First-principles data

1. ZnSbF6 (space group R-3): r2SCAN field gradient Vzz (Zn) -0.47 ×10²¹ V/m², field gradient's asymmetry (Zn) 0.00, quadrupole coupling size (Zn) 1.38 MHz, highest NQR line (Zn) 0.415 MHz, field gradient Vzz (Sb) -0.86 ×10²¹ V/m², field gradient's asymmetry (Sb) 0.00
2. PtNi8Si4B2 (space group No. 121): r2SCAN field gradient Vzz (B) 0.72 ×10²¹ V/m², field gradient's asymmetry (B) 0.13, quadrupole coupling size (B) 0.711 MHz, highest NQR line (B) 0.357 MHz
3. NiPu2Sb4 (space group No. 115): r²SCAN+rVV10 field gradient Vzz (Ni) -1.05 ×10²¹ V/m², field gradient's asymmetry (Ni) 0.93, quadrupole coupling size (Ni) 4.09 MHz, highest NQR line (Ni) 2.32 MHz
4. InRuCo2C (space group No. 123): r2SCAN field gradient Vzz (C) -0.63 ×10²¹ V/m², field gradient's asymmetry (C) 0.00
5. AlZn3V3 (space group No. 176): r2SCAN field gradient Vzz (V) -1.77 ×10²¹ V/m², field gradient's asymmetry (V) 0.97, quadrupole coupling size (V) 2.22 MHz, highest NQR line (V) 0.428 MHz, field gradient Vzz (Zn) -4.09 ×10²¹ V/m², field gradient's asymmetry (Zn) 0.15
6. InPdNi2Sc4 (space group No. 166): r2SCAN field gradient Vzz (Ni) 0.24 ×10²¹ V/m², field gradient's asymmetry (Ni) 0.00, quadrupole coupling size (Ni) 0.942 MHz, highest NQR line (Ni) 0.471 MHz, field gradient Vzz (Pd) 2.09 ×10²¹ V/m², field gradient's asymmetry (Pd) 0.00
7. VK2RbSe4 (space group No. 121): r²SCAN+rVV10 field gradient Vzz (Rb) -6.53 ×10²¹ V/m², field gradient's asymmetry (Rb) 0.00, quadrupole coupling size (Rb) 21.1 MHz, highest NQR line (Rb) 10.5 MHz, field gradient Vzz (K) -2.90 ×10²¹ V/m², field gradient's asymmetry (K) 0.16
8. AgRhMg6 (space group No. 139): r2SCAN field gradient Vzz (Rh) -1.68 ×10²¹ V/m², field gradient's asymmetry (Rh) 0.00, field gradient Vzz (Ag) 6.95 ×10²¹ V/m², field gradient's asymmetry (Ag) 0.00
9. NiNb2Te5 (space group No. 63): r²SCAN+rVV10 field gradient Vzz (Ni) -3.79 ×10²¹ V/m², field gradient's asymmetry (Ni) 0.40, quadrupole coupling size (Ni) 14.8 MHz, highest NQR line (Ni) 7.61 MHz, field gradient Vzz (Nb) -4.44 ×10²¹ V/m², field gradient's asymmetry (Nb) 0.33
10. Ba2PaIrO6 (space group Fm-3m): r2SCAN field gradient Vzz (Ba) 0.00 ×10²¹ V/m², field gradient Vzz (Pa) 0.00 ×10²¹ V/m², field gradient Vzz (Ir) 0.00 ×10²¹ V/m², field gradient Vzz (O) 5.84 ×10²¹ V/m², field gradient's asymmetry (O) 0.00, quadrupole coupling size (O) 3.62 MHz
11. WRb2Br5Cl (space group No. 42): r²SCAN+U+rVV10 field gradient Vzz (Cl) 11.3 ×10²¹ V/m², field gradient's asymmetry (Cl) 0.54, quadrupole coupling size (Cl) 22.2 MHz, highest NQR line (Cl) 11.6 MHz
12. CaBiTiP3O12 (space group No. 161): r2SCAN field gradient Vzz (Ca) -5.18 ×10²¹ V/m², field gradient's asymmetry (Ca) 0.00, quadrupole coupling size (Ca) 5.11 MHz, highest NQR line (Ca) 1.10 MHz, field gradient Vzz (Bi) 5.15 ×10²¹ V/m², field gradient's asymmetry (Bi) 0.00
13. C6H2CaO4S (space group No. 57): r²SCAN+rVV10 field gradient Vzz (Ca) 1.80 ×10²¹ V/m², field gradient's asymmetry (Ca) 0.37, quadrupole coupling size (Ca) 1.77 MHz, highest NQR line (Ca) 0.375 MHz, field gradient Vzz (H) 2.92 ×10²¹ V/m², field gradient's asymmetry (H) 0.05
14. PtMnZr2 (space group No. 123): r2SCAN field gradient Vzz (Zr) -0.10 ×10²¹ V/m², field gradient's asymmetry (Zr) 0.00, quadrupole coupling size (Zr) 0.431 MHz, highest NQR line (Zr) 0.129 MHz, field gradient Vzz (Mn) 1.69 ×10²¹ V/m², field gradient's asymmetry (Mn) 0.00
15. BiYO3 (space group No. 62): r2SCAN field gradient Vzz (Y) 2.78 ×10²¹ V/m², field gradient's asymmetry (Y) 0.76, field gradient Vzz (Bi) 20.0 ×10²¹ V/m², field gradient's asymmetry (Bi) 0.53, quadrupole coupling size (Bi) 204 MHz, highest NQR line (Bi) 33.3 MHz
16. C4H5GdN2O7S (space group P21/c): r²SCAN+rVV10 field gradient Vzz (Gd) 7.74 ×10²¹ V/m², field gradient's asymmetry (Gd) 0.71, quadrupole coupling size (Gd) 238 MHz, highest NQR line (Gd) 128 MHz, field gradient Vzz (S) 2.06 ×10²¹ V/m², field gradient's asymmetry (S) 0.92